Simulation summary

With PBEsol, we obtain for Cs2PbSnBr5Cl (space group Amm2) an average volume per atom of 38.6 Å^3/atom. With PBEsol, we obtain for Au$_{2}$In$_{4}$Ag$_{3}$Sn (space group Amm2, no. 38) (remark: doubtful: the cell and its end members may not have kept one structure) an AuIn$_{2}$Sn$_{2}$–AuIn$_{2}$Ag$_{2}$ mixing energy (Fmm2 endmembers as reference) of 18.19 meV/atom. Calculations on RuCS (100) (space group Pmn2$_{1}$, no. 31) (7.1 Å thick layer) with PBE yield a density of states within about 0.2 eV of the Fermi energy of 0.431 states/eV per atom. Experiment gives bulk HfO2 (phase not stated) a band gap of 5.65 eV (indirect). Calculations on t-hafnium(IV) oxide (101) (11.9 Å thick layer) with HSE06@PBE yield a theoretical bandgap of 5.99 eV. With LDA, we obtain for ScIn2AlO6 (space group R3) a theoretical maximum bandgap in the neighbourhood of the Fermi energy of 2.787 eV and a theoretical E$_{LUMO}$ − E$_{HOMO}$ of 2.787 eV. Calculations on CaZnO$_{2}$ (11$\bar{2}$0) (space group R$\bar{3}$m, no. 166) (8.0 Å thick layer) with HSE03 yield an ionisation energy of 4.61 eV. With rev-vdW-DF2, we obtain for a neutral Al antisite on the Ti site (AlTi) in titanium trialuminide (space group Cmmm, no. 65) (supercell size: 36 atoms) a density of states within about 0.4 eV of the Fermi energy of 0.545 states/eV per atom. Calculations on ScBi2AlO6 (space group R3) with MACE-MPA-0 (machine-learned potential) yield an elastic constant C$_{44}$ of 40.22 GPa.